Computed values

PBE0@PBE gives ordered In0.5Al0.5N [P3m1] a calculated largest spacing between adjacent energy levels near the Fermi level of 2.726 eV and a calculated ε(lowest unoccupied) − ε(highest occupied) of 2.726 eV. In the lab, In0.5Al0.5N (alloy, wurtzite, P63mc) shows an optical gap of 2.56 eV (film, sputtered on sapphire, degenerate n-type 10^20-10^21 cm-3, Burstein-Moss shifted). revPBE gives a neutral Ga-on-Al antisite (site 3 of 3) in Ga2Al5As7 [P1] (28-atom cell) a calculated largest spacing between adjacent energy levels near the Fermi level of 1.617 eV and a calculated ε(lowest unoccupied) − ε(highest occupied) of 1.617 eV.